Calculated properties

## amorphous InGaZnO₄ with 6.9×10¹⁴ OH/cm², reaction [C6H6N]* + Ru(tmm)(CO)3 → [C6H6N]Ru(tmm)(CO)2* + CO (Ru(tmm)(CO)3 = tricarbonyl(trimethylenemethane)ruthenium) at a full inhibitor layer of aniline (bound by aniline + OH* → C6H6N* + H2O; 4.3 per nm²), less one molecule per cell,, surface cell area 1.16 nm², p = 10 Pa
transition-state theory on HSE06-D3(BJ)//r2SCAN+rVV10 results
remark: not checked against measurements; a higher saddle may lie on the way; a spectator ligand has slipped on or left its metal; one patch of a glass that a learned potential made; the slab has a lower form; with estimated vibrations
log10 of the net rate per site in s⁻¹ at 150 °C, ignoring competing reactions: -33.0
log10 of the net rate per site in s⁻¹ at 250 °C, ignoring competing reactions: -26.9
log10 of the net rate per site in s⁻¹ at 350 °C, ignoring competing reactions: -22.7